{"formula": "InGaZnO₄ with an amorphous structure", "case": "O atom (bonded to 1 In, 1 Ga and 2 Zn; 2.72 Å from the defect) at interstitial H (charge -1; as a hydroxyl; nearest metals Zn at 2.3 Å, Zn at 2.5 Å, Zn at 2.6 Å, In at 2.7 Å and Ga at 3.3 Å)", "xc": "r²SCAN", "remark": "such values missed their lab check; a learned potential made the glass; it may ionize in a larger cell; metals trap two of the electrons, and in HSE06 such forms are almost never as stable as charge +1", "electric quadrupole coupling constant C_Q of the O-17 nucleus [MHz]": 2.02, "EFG asymmetry parameter η": 0.55}